{"compound": "TiNa2K3F9", "space_group": "P-3m1, #164", "method": "r²SCAN with spin–orbit coupling", "VB spin splitting [meV]": 0.00, "spin-splitting parameter α of the valence band [eV Å]": 0.00, "spin-orbit-induced spin splitting in the conduction band [meV]": 0.00, "CB spin-splitting coefficient α [eV Å]": 0.00}
{"compound": "Sr3AuGa", "space_group": "C2/m", "method": "r2SCAN", "total spin magnetic moment with spin-orbit coupling [μB per formula unit]": 0.34}
{"compound": "Co2Ni2Rh", "space_group": "C2/m", "method": "r2SCAN", "magnetic moment on the cobalt atom [Bohr magnetons]": 2.08, "magnetic moment on the nickel atom [Bohr magnetons]": 0.84, "magnetic moment on the rhodium atom [Bohr magnetons]": 0.84}
{"compound": "Sn5Co3Sb", "space_group": "P2/m, #10", "method": "r2SCAN", "total DOS at the Fermi energy calculated with SOC [per eV per atom]": 0.45}